Simulation summary

## corundum (Al2O3), substitutional Pb impurity at the Al site, net spin 1 μB at charge 0 and 0 μB at charge -1
HSE06 + one-dimensional multiphonon theory results
remark: such values missed their lab check badly, and real capture can be far faster
direct MPE electron capture cross section at 300 K (initial charge 0): 6.6e-23 cm²
direct MPE electron capture cross section at 150 K (initial charge 0): 9e-24 cm²
direct MPE electron capture cross section at 450 K (initial charge 0): 7.5e-22 cm²
electron trapping coefficient at 300 K via direct multiphonon emission, trap charge state 0 prior to capture: 1.3e-15 cm³/s
local Arrhenius activation energy of the electron-capture cross-section σ_n at about 300 K, trap charge 0 before capture: 0.13 eV

## β-Si3N4 in P63/m, C on Si's site next to a vacancy of N, on the N site with 3 Si neighbours at a mean 1.74 Å, net spin 1 μB at charge 0 and 0 μB at charge -1, in a metastable form at charge 0
r²SCAN + one-dimensional multiphonon theory with HSE06 coupling results
remark: such values missed their lab check badly, and real capture can be far faster
direct MPE electron capture cross section at 300 K (initial charge 0): 3.4e-17 cm²

## bixbyite In2O3, defect pair of a vacancy on the O sublattice and a vacancy on the In sublattice, on the In site with 6 O neighbours at a mean 2.19 Å, net spin 1 μB at charge +2 and 0 μB at charge +1
HSE06 + one-dimensional multiphonon theory results
remark: one charge is never the lowest (negative U); a lower electronic state was found; the host also self-traps holes; from an extrapolated curve; the repulsion is overstated; such values missed their lab check badly, and real capture can be far faster
σ_p (direct multiphonon, 300 K, q = +1): 5.6e-21 cm²
σ_p (direct multiphonon, 150 K, q = +1): 1.3e-22 cm²
σ_p (direct multiphonon, 450 K, q = +1): 3.2e-20 cm²
hole trapping coefficient at 300 K via direct multiphonon emission, trap charge state +1 prior to capture: 2.9e-14 cm³/s
apparent activation energy E_σ for hole capture at charge +1, from the cross-section near 300 K: 0.12 eV

## monoclinic ZrO2 in P2_1/c, #14, substitutional La impurity at the Zr site, net spin 1 μB at charge 0 and 0 μB at charge -1
DD-r²SCAN + one-dimensional multiphonon theory with HSE06 coupling results
remark: the same atoms are lower as another defect; the host also self-traps holes; from an extrapolated curve; near or past the s-wave limit, so it only shows fast capture; such values missed their lab check badly, and real capture can be far faster
σ_p (direct multiphonon, 300 K, q = -1): 1.2e-13 cm²

## HfZrO4 in Pc, Sc on Hf's site next to a vacancy of O, on the O site with 2 Hf + 1 Zr neighbours at a mean 2.11 Å, net spin 1 μB at charge +2 and 0 μB at charge +1
HISS + one-dimensional multiphonon theory with HSE06 coupling results
remark: the host also self-traps holes; such values missed their lab check badly, and real capture can be far faster
σ_p (direct multiphonon, 300 K, q = +1): 1.3e-16 cm²

## cassiterite (SnO2), substitutional Ca impurity at the Sn site, net spin 3 μB at charge +1 and 2 μB at charge 0
HISS + one-dimensional multiphonon theory with HSE06 coupling results
remark: the spin is unsure; near or past the s-wave limit, so it only shows fast capture; such values missed their lab check badly, and real capture can be far faster
σ_p (direct multiphonon, 300 K, q = 0): 2.2e-14 cm²

## diamond cubic Si in Fd-3m, Zn on Si's site next to interstitial C, net spin 0 μB at charge 0 and 1 μB at charge -1, in a metastable form at charge 0
r²SCAN + one-dimensional multiphonon theory with HSE06 coupling results
remark: the same atoms are lower as another defect; other routes probably dominate; such values missed their lab check badly, and real capture can be far faster
direct MPE electron capture cross section at 300 K (initial charge 0): 1.1e-19 cm²
σ_p (direct multiphonon, 300 K, q = -1): 1.8e-18 cm²

## monoclinic HfO2 in P2_1/c, #14, Fe interstitial defect, net spin 3 μB at charge +3 and 4 μB at charge +2
DD-r²SCAN + one-dimensional multiphonon theory with HSE06 coupling results
remark: a lower electronic state was found; the host also self-traps holes; the repulsion is overstated; such values missed their lab check badly, and real capture can be far faster
σ_p (direct multiphonon, 300 K, q = +2): 4.6e-21 cm²